Computed values

## N₂H₄(ads) → NH₂NH(ads) + H(ads) on Ru(101̄5) at a C₂H₅ precoverage of 5.9 nm⁻², simulation cell of 1.35 nm² in the surface plane
harmonic transition-state theory on RPBE//rev-vdW-DF2 results
remark: the layer has a lower arrangement that the search missed; the barrier may be too high, as the path starts above the reactants' lowest state; the search may have missed a lower arrangement of the layer; any barrier to entering the layer is left out
log₁₀ of the reaction probability per gas-surface collision at 300 °C, without blocking by the layer: -15.4